First-principles data

We ran PBEsol on monoclinic PtMo2HfS8 (C2/m) and found that its ⟨dNN⟩ (Mo site, 6-fold coordination) is 2.411 angstrom.

We ran r2SCAN on monoclinic MoTiHf2N4 (P2/m) and found that its ⟨dNN⟩ (Mo site, 6-fold coordination) is 2.238 angstrom.

We ran r²SCAN+rVV10 on monoclinic Mo2HfSe5Te (Cm) and found that its ⟨dNN⟩ (Mo site, 6-fold coordination) is 2.625 angstrom.

When monoclinic TiMo2Te6 (C2/m) is calculated with r²SCAN+rVV10, the ⟨dNN⟩ (Mo site, 6-fold coordination) is 2.771 angstrom.